With r²SCAN+rVV10, we obtain for ordered Rb0.5K0.5Cl in R-3m an effective mass of electrons in the (001) plane of 0.44 mₑ and a conduction-band effective mass along c of 0.45 mₑ.